First-principles data

HSE06 run on vacant O site near the boundary between non-crystalline HfO2 and non-crystalline InGa3Zn2O8, 0.7 Å into the amorphous InGa3Zn2O8 from interface 1, total charge 0, reaction: the O vacancy + H2 → 2 H on its cations (remark: one path at one site in one model; an end point may not be fully relaxed; may include a change elsewhere in the stack; the products have a lower arrangement; not checked against measurements) finished: energy of the final state relative to the neutral site alone and H2 in the gas = 1.36 eV